According to r2SCAN+rVV10, a 3-atom Nb cluster on monolayer WS2 (lowest flat-lying form) has a shortest Nb-Nb distance within the cluster of 2.68 Å, a shortest distance to a surface S atom of 2.33 Å, a net Bader charge on the cluster of 2.26 e, a net Hirshfeld spin moment on the cluster of 0.7 μB and an adhesion energy against the free cluster frozen in this shape (positive if bound) of 5.47 eV.